DFT results

HISS+SOC run on W2BaO6 in C2/m finished: calculated electronic band gap = 3.00 eV
hybrid DFT (HSE06) run on AlCdPt2 in P4/mmm finished: calculated electronic band gap = 0.00 eV